Calculated properties

Within r2SCAN+rVV10, the reaction [C5H7O2]* + Ru(EtCp)2 → EtCp* + [C5H7O2]Ru(EtCp) (Ru(EtCp)2 = bis(ethylcyclopentadienyl)ruthenium) at a full inhibitor layer of acetylacetone (enol) (bound by Hacac + NH2* → C5H7O2* + NH3; 3.4 per nm²) on a-Si3N4 with an areal density of 4.3 per nm² for NH2 and 4.3 per nm² for NH (cell footprint 1.16 nm²) (remark: not checked against measurements; from a constrained structure, not a true saddle; its edge-sharing tetrahedra may be unusually reactive; one patch of a glass that a learned potential made; the slab has a lower form) is found to have a transition-state energy (relative to the separated reactants) of 6.99 eV and an activation barrier (from the adsorbed state) of 7.75 eV.
Within ωB97X-D3(BJ), gaseous InO2⁻ (singlet, anion of: indium dioxide) is found to have a In-O distance (center to ligand) of 1.864 Å and a O-In-O angle of 180 degrees.
substitutional Cl at the O site in low-density amorphous InGaZnO4 (ρ = 5.24 g/cm³) (EF = EC, μ = ½E(Cl2) and ½E(O2), site with original d(O–Ga) = 1.82 Å, d(O–Zn) = 1.90 Å, d(O–In) = 2.11 Å) was studied in HISS (remark: a learned potential made the glass; not checked against measurements; one site in one model), where its formation energy (charge +1) equals 2.35 eV.
the transition state in the aqueous cleavage of the Si-Ge bond of SiH2(GeH3)-GeH3 (a cluster model of SiGe) by two HF (3 further explicit waters, etchant at 1 mol/L, its parts already together, direct path with no adduct; at this point: Si-F forms, Si-Ge breaks and 5 H transfers) was studied in ωB97M-V/SMD//B3LYP-D4, where its Si-Ge Wiberg bond order (bond to the leaving group) equals 0.08, its intrinsic atomic orbital charge on the central Si equals 0.89 e, its intrinsic atomic orbital charge on the leaving Ge equals -0.25 e and its Si-F Wiberg bond order (forming bond) equals 0.56.
a single silicon adatom on bare TiN(111) ending in Ti was studied in rev-vdW-DF2 (remark: the program warned about an electronic state), where its distance to the nearest Ti atom (at its lowest site) equals 2.52 Å, its height above the clean surface's outermost atom (at its lowest site) equals 1.87 Å, its Bader charge (at its lowest site) equals -1.02 e and its magnitude of its Hirshfeld spin moment (at its lowest site) equals 0.01 μB.
Within DFT (LDA), Zn-doped polar orthorhombic ZrO2 (Pca2₁) with Zn on 3.12% of cation sites and charge-compensating vacancies on 1.56% of O sites (Zr31ZnO63 SQS (one configuration), (111) film, in-plane strain 0% biaxial, single domain, long axis labelled 1, polarization axis labelled 3 with its sense taken from the fluorite parent) (remark: not checked against measurements) is found to have a piezoelectric constant e33 of -1.70 C/m², a piezoelectric constant e31 of -1.19 C/m², a piezoelectric constant e32 of -1.78 C/m², a piezoelectric constant e15 of -0.15 C/m² and a piezoelectric constant e24 of 0.73 C/m².
Within r2SCAN-D4/SMD//B3LYP-D4, cleavage of the Si–O bond in Si(CH3)2(OH)-OSi(OH)3, a molecular model of low-k organosilicate glass, by aqueous H3PO4 (3 additional explicit water molecules, 1 M etchant, direct pathway without adduct formation) (remark: this method missed its lab check) is found to have a Gibbs energy barrier at 25 °C (largest rise from the reactants or any minimum reached first) of 94.9 kJ/mol and a log10 of the Eyring rate per bond in s⁻¹ (25 °C, 1 mol/L of etchant) of -3.8.
the gas-phase dissociation HfCl2(OtBu)⁻ → HfCl(OtBu)⁻ + Cl was studied in ωB97M-V//ωB97X-D3(BJ) (remark: not checked against measurements), where its dissociation energy at 0 K equals 5.29 eV.
Bi segregated at the Σ5 (210)[001] symmetric tilt grain boundary in fcc Al (solute coverage of one atom per 0.89 nm²) was studied in DFT-PBEsol (remark: the same calculation in r2SCAN missed its lab check), where its segregation energy from a substitutional site in bulk Al (negative if bound) (most stable site) equals -1.11 eV.
The point defect Ti_Ir in Ir [#225] (periodic simulation cell of 108 sites) was studied in DFT-r2SCAN, where its Bader charge of Ti equals 1.58 e, its shortest Ti-Ir distance equals 2.71 Å, its displacement of Ti off the lattice site equals 0.00 Å, its coordination number of Ti equals 12, its relaxation volume equals 0.2 Å³ and its isotropic value of the elastic dipole tensor equals 0.6 eV.
Within DFT-HSE06, the Li_Zn–V_Zn center in wurtzite ZnO [#186] (charge -2, spin 1/2, about C1 symmetry, nucleus: Zn with 4 O at 1.95 to 1.97 Å, 1.97 Å from the atom with the most spin) (remark: the isotropic part lacks core polarization) is found to have a principal ⁶⁷Zn hyperfine value (smallest in size) of -18.8 MHz, a principal ⁶⁷Zn hyperfine value (middle in size) of -19.4 MHz and a principal ⁶⁷Zn hyperfine value (largest in size) of -24.3 MHz.
Within HSE06 ΔSCF on r2SCAN+rVV10 geometries, a C atom (in C2HF3O2; bonded to 2 O and C, and to C of the surface) of reacted CF3COOH (turned into C3H4F3O2 (with CH3 from the slab, on Si)) on SiO2(101) (α-cristobalite, OSiMe3: 2.4 nm⁻², OH: 2.4 nm⁻²) (surface concentration Γ = 0.61 nm⁻²) (remark: its lab check passed, but had no case like this; one of several forms of this termination; other products may be lower) is found to have a core-level C 1s binding energy (from the vacuum level of the adsorbate-free surface, calibrated to one measured line) of 293.76 eV.
the Σ9 (110) twist grain boundary in bcc Mo was studied in DFT-r2SCAN, where its shortest Mo-Mo distance equals 2.53 Å.
An F atom (bonded to 2 Al of the surface; one of 2 alike) of reacted XeF2 (split into Xe (with no bond to the surface) and 2 × F (on Al)) on bare (110) face of NiAl (surface concentration Γ = 1.08 nm⁻²) was studied in r2SCAN+rVV10 (remark: other products may be lower), where its shortest bond length F-Al (to the surface) equals 1.87 Å, its longest bond length F-Al (to the surface) equals 1.93 Å and its height above the adsorbate-free surface's top heavy atom equals 1.5 Å.
The Nb_Hf–V_O center in monoclinic HfO2 [#14] (4-fold Hf-coordinated O site, mean distance 2.20 Å, total magnetic moment 0 μB for q = +1 and 1 μB for q = 0) was studied in HISS, where its mass-weighted displacement ΔQ between the charge states (+1/0) equals 1.82 amu^½ Å and its largest displacement of an atom between the charge states (+1/0) equals 0.10 Å.
Within rev-vdW-DF2, the band of the torsion of OH bonded to Ge (the higher in wavenumber of 2 such; one mode per cell) at the reacting site after the step O-H* + Hf(NEtMe)4 → O-Hf(NEtMe)3* + HNEtMe on Ge(100)-2×1 saturated with one OH and one H per dimer (OH groups aligned on one side of the row) (cell covering 1.3 square nanometres) (remark: the product may have lower forms) is found to have a harmonic wavenumber of 748 cm-1.
Within HSE06 + Boltzmann transport with a constant mean free path, AlB2-type CaGa2 (crystal structure from r2SCAN) (remark: the same calculation in r2SCAN missed its lab check; the lattice has imaginary phonons at 295 K in one or more functionals) is found to have an apparent carrier density from the size of the mean Hall coefficient at 295 K of 2.06 ×10²² cm⁻³ and a Hall mobility at 295 K per nm of mean free path of 1.85 cm²/(V s).
A Zn atom (bonded to 4 O; 2.62 Å from the defect) at interstitial H (charge +1; as a hydroxyl; nearest metals Zn at 2.5 Å, Zn at 2.5 Å, Zn at 2.6 Å, Zn at 2.6 Å and Zn at 2.6 Å) in In-Zn-O in the amorphous phase (In:Zn at. ratio 1:3) was studied in DFT-r2SCAN (remark: not checked against measurements; a learned potential made the glass; includes a lasting rearrangement of the glass; without the cell's charged background, about 0.2 eV higher per unit of positive charge; with the core hole its sign may differ), where its initial-state Zn 1s binding-energy shift (relative to its element's mean in the defect-free film) equals -0.05 eV and its initial-state Zn 1s binding-energy shift (relative to the same atom without the defect) equals 0.22 eV.
Within r2SCAN+rVV10, Ba-doped polar orthorhombic ZrO2 (Pca2₁) with Ba on 3.12% of cation sites and charge-compensating vacancies on 1.56% of O sites (Zr31BaO63 SQS (one configuration), (001) film, in-plane strain 0% biaxial, single domain, long axis labelled 1, polarization axis labelled 3 with its sense taken from the fluorite parent) (remark: not checked against measurements) is found to have a piezoelectric constant e33 of -1.61 C/m², a piezoelectric constant e31 of -1.63 C/m², a piezoelectric constant e32 of -2.05 C/m², a piezoelectric constant e15 of -0.26 C/m² and a piezoelectric constant e24 of 0.64 C/m².
Within r2SCAN+rVV10, Sr adatom on porous free-standing graphene lacking one six-atom ring, the 6 dangling-bond edge atoms each capped by one H (in its adsorbed configuration) (remark: this method missed its lab check) is found to have a distance from the sheet's mid-plane of 2.33 Å.
Within RPBE-D3//r2SCAN+rVV10, Ti(NMe2)4 adsorbed on a free sheet of graphene (molecular adsorption, coverage 0.77 nm⁻²) (remark: not checked against measurements) is found to have an adsorption energy (negative if bound) of -0.66 eV.
Within DFT (LDA), rock salt Al0.75Sc0.25N with Zn on 8.33% of the cation sites and O on 8.33% of the anion sites (stress-free, one quasi-random Al32Sc12Zn4N44O4 cell) (remark: the same calculation in r2SCAN+rVV10 missed its lab check) is found to have an energy relative to the wurtzite phase of 85.2 meV per formula unit.
Mg(C5H5)2 in solid form (molecular crystal, space group P21/c, Z = 2 in the primitive cell, hypothetical structure based on the Fe analogue) was studied in rev-vdW-DF2, where its density equals 1.245 g/cm³, its lattice constant along the unique axis equals 8.179 Å and its lowest optical phonon wavenumber at Γ equals 37 cm-1.
Within rev-vdW-DF2, a cluster of 2 Rh atoms on Si(100)-(2×1) whose dimers each bear one OH group and one H atom, with the OH groups confined to one side of the row (lowest-energy configuration found, surface reaction allowed) (remark: the same calculation in r2SCAN+rVV10 missed its lab check; may include a change of the surface itself; an atom lies within the surface; it reacts with the surface, and a lower structure may well be missing) is found to have a binding energy per atom against isolated adatoms (positive if bound) of 0.19 eV.
the Be + Rb system (two neutral atoms in free space) (lowest electronic state found, classical scattering, repulsive part of the potential, Be projectile on a stationary Rb target, lab-frame energy) was studied in scalar-relativistic r2SCAN (remark: not checked against measurements), where its nuclear stopping cross section (at 111 eV) equals 46.5 eV Å², its nuclear stopping cross section (at 332 eV) equals 68.9 eV Å², its nuclear stopping cross section (at 1105 eV) equals 96.6 eV Å² and its nuclear stopping cross section (at 3316 eV) equals 110 eV Å².
the removal of OH from gaseous PH2(OH) to leave PH2 was studied in r2SCAN-D4//ωB97X-D3(BJ) (remark: not checked against measurements), where its bond dissociation energy at 0 K equals 3.57 eV.
Within PBEsol + Boltzmann transport with a constant mean free path, HfRhGe [P-62m] (r2SCAN structure) (remark: the same calculation in r2SCAN missed its lab check) is found to have an ordinary weak-field Hall coefficient at 295 K (negative if electron-like) (field along a) of 1.91 ×10⁻¹⁰ m³/C, an ordinary weak-field Hall coefficient at 295 K (negative if electron-like) (field along c) of 3.14 ×10⁻¹⁰ m³/C and an ordinary weak-field Hall coefficient at 295 K (negative if electron-like) (averaged over directions) of 2.32 ×10⁻¹⁰ m³/C.
Within ωB97X-D3(BJ), gaseous CH2Cl2⁺ (doublet, cation of: dichloromethane) is found to have a C-H distance (center to ligand) of 1.086 Å, a C-Cl distance (center to ligand) of 1.768 Å, a Cl-C-Cl angle of 90 degrees, a Cl-C-H angle of 112 degrees and a H-C-H angle of 117 degrees.
A Ga atom (bonded to 4 O; 3.34 Å from the defect) at an O vacancy (charge +2; the missing O was bonded to 2 In and 1 Ga; nearest metals In at 2.1 Å, Ga at 2.5 Å, In at 2.6 Å, In at 3.2 Å and In at 3.3 Å) in In-Ga-O in the amorphous phase (In:Ga at. ratio 1:1) was studied in DFT-r2SCAN (remark: such values missed their lab check; a learned potential made the glass; includes a lasting rearrangement of the glass), where its quadrupole coupling C_Q of ⁷¹Ga equals 10.3 MHz and its field-gradient asymmetry η equals 0.72.
CH2 adsorbed on Si-terminated TiSi(210) (axes b < c < a) was studied in rev-vdW-DF2, where its net Bader charge on the adsorbate equals -1.16 e, its work function change on adsorption (one adsorbate per 0.97 nm²) equals -0.21 eV and its highest harmonic wavenumber of the adsorbate equals 2895 cm-1.
Within r2SCAN+rVV10, a (001)-oriented SrTiO3/CaZrO3 perovskite superlattice (1 and 1 cation planes in turn, stress-free, space group Pc, pseudocubic axes a ≤ b) (remark: this method missed its lab check; the cell is polar, so this may be a frozen ferroelectric's response; omits the quantum motion that keeps real SrTiO3 non-polar) is found to have a soft-mode frequency along a of 64 cm-1, a soft-mode frequency along b of 64 cm-1, a soft-mode frequency along c of 64 cm-1, a soft-mode share of the ionic permittivity along a of 0.15, a soft-mode share of the ionic permittivity along b of 0.15 and a soft-mode share of the ionic permittivity along c of 0.41.
the gas-phase reaction HfCl3(NMe2) → HfHCl3 + MeN=CH2 was studied in transition-state theory on CCSD(T)//PBE0-D3(BJ) (remark: not checked against measurements; the saddle lies below the separated products), where its log10 of the high-pressure rate constant in s⁻¹ (200 °C) equals -8.3, its log10 of the high-pressure rate constant in s⁻¹ (300 °C) equals -4.5 and its log10 of the high-pressure rate constant in s⁻¹ (400 °C) equals -1.8.